* BaAl2As2 (space group R-3m), on the lattice of BaGa2As2: MS0 density of electronic states g(E) within roughly 0.2 eV on either side of the Fermi level 0.047 states/eV per atom
* AlB5N6 (space group P3m1, no. 156), at 5 GPa: DFT-HSE06 calculated VBM–CBM gap 4.81 eV